| crystal | space group | system | theory | remark | result |
|---|---|---|---|---|---|
| Han purple (BaCuSi2O6) | I4_1/acd, #142 | - | r2SCAN meta-GGA | - | O c-axis RMS displacement at 298 K 0.123 Å; u_rms,⊥c(O, 298 K) 0.109 Å |
| SrMg(CO3)2 | R-3, #148 | - | r2SCAN meta-GGA | - | maximum polar-mode LO frequency ωLO 1579 1/cm |
| CsEuSiS4 | P2_12_12_1, #19 | at 600 K | r2SCAN+rVV10 | - | lattice thermal conductivity 0.50 W/m-K; kL (no isotope scattering) 0.50 W/m-K; lattice thermal conductivity at a crystallite size of 100 nm 0.45 W/m-K; phonon thermal diffusivity 0.34 mm²/s; constant-volume heat capacity 1.46 MJ/(m³ K); specific-heat-weighted anharmonic phonon linewidth in percent of frequency 5.3 |
| Ba2GdCl7 | P2_1/c, #14 | - | r2SCAN+rVV10 | without LO-TO splitting | maximum zone-center phonon frequency (no LO-TO splitting) 262 1/cm |